Task: estimate the DFT-r2SCAN result for Zr3Te (space group No. 82).
Answer: theoretical band gap 0.00 eV

Q: What does DFT-r2SCAN give for the neutral point defect V_N in AuSc3N (space group No. 74)?
A: The change of the net moment by a vacancy is 0.00 μB.

Q: What does DFT-r2SCAN give for Cu4CaP2 (space group No. 136)?
A: The elongation of the equilibrium shape is 1, the flatness of the equilibrium shape is 1.08, the mean surface energy of the equilibrium shape is 1.04 J/m², the formation energy of a 5 nm particle is -0.398 eV per atom, the sphericity of the equilibrium shape is 0.95 and the share of the equilibrium shape on {001} is 2.1 %.

Q: What does r2SCAN, against HSE06's band edges give for the point defect Al_i in ilmenite-type TiZnO3 (space group No. 148)?
A: The defect's deepest level, from the nearer band edge is 0.97 eV.

Task: estimate the an optimally tuned hybrid with spin-orbit coupling result for Ga16Bi8TeS31 (space group No. 1).
Answer: theoretical band gap 2.52 eV

Q: What does r2SCAN+rVV10 give for Sn2Cu (space group No. 225)?
A: The theoretical band gap is 0.00 eV.

Task: estimate the r2SCAN+U result for SnNiLiO4 (space group No. 74).
Answer: volume 11.0 Å³ per atom

Task: estimate the r2SCAN+rVV10 result for a (0001)-oriented surface of tetradymite-type Sb2Te2Se.
Answer: semilocal electron affinity 4.24 eV and semilocal ionisation energy 4.40 eV

Q: What does DFT-HSE06 give for HgZrAs2O8 (space group No. 12)?
A: The theoretical least direct gap is 4.99 eV.

Q: What does r2SCAN+rVV10 give for BiBeHf (space group No. 129)?
A: The formation energy is 0.23 eV per atom.

Task: estimate the r2SCAN+U result for NaBi2FeO6 (space group P21).
Answer: volume 12.7 Å³ per atom

Task: estimate the r2SCAN+rVV10 result for a (100)-oriented surface of Au4Ba3Sb4 (space group No. 12).
Answer: work function 4.58 eV

Q: What does r2SCAN+rVV10 give for Zn3Pt4Pr2 (space group No. 64)?
A: The elongation of the equilibrium shape is 1.01, the flatness of the equilibrium shape is 1.08, the share of the equilibrium shape on its main form of face is 28 %, the mean surface energy of the equilibrium shape is 1.53 J/m², the formation energy of a 5 nm particle is -0.680 eV per atom and the sphericity of the equilibrium shape is 0.97.

Task: estimate the DFT-r2SCAN result for HfSi2O6 (space group No. 72).
Answer: hole self-trapping energy 0.506 eV and depth of the self-trapped hole's level 1.55 eV

Task: estimate the DFT-r2SCAN result for the (150) surface of BaNiAl4 (space group Cmcm) (no spin).
Answer: work function 3.26 eV

Q: What does the study of adsorption in HSE06+D4 (starting from r2SCAN's structures) give for a (201)-oriented surface of VTi3C4 (space group No. 65)?
A: The adsorption energy of O by HSE06+D4 is 0.24 eV.

Task: estimate the r2SCAN+rVV10 result for Sc3CdO (space group Pm-3m).
Answer: formation energy -1.55 eV per atom

Task: estimate the DFT-PBEsol result for GaHf6Sb2 (space group No. 189).
Answer: bulk modulus 131 GPa

Task: estimate the DFT-HSE06 result for orthorhombic AlGdO3.
Answer: largest atomic moment 6.87 μB, magnetisation 0.00 T and lead of parallel spins over the best other order -1 meV per magnetic atom
In the lab, it shows an ordered moment of 6.1 μB (for Gd, below 0.83 of the Néel temperature, neutron diffraction).

Q: What does DFT-r2SCAN give for a neutral O vacancy in ScAsO3 (space group Pnma)?
A: The change of the net moment by a vacancy is 0.00 μB.

Task: estimate the r2SCAN+U result for FeB2O4 (space group No. 2).
Answer: density 4.14 g/cm³ and energy above competing phases 17 meV/atom

Q: What does r2SCAN+rVV10 give for MoSc2O6 (space group No. 136)?
A: The electron effective mass is 2.80 electron masses.

Task: estimate the DFT-HSE06 result for åkermanite-type CoSr2Si2O7.
Answer: theoretical least direct gap 4.54 eV

Task: estimate the DFT-HSE06 result for MgB2C2 (space group No. 58).
Answer: theoretical least direct gap 2.61 eV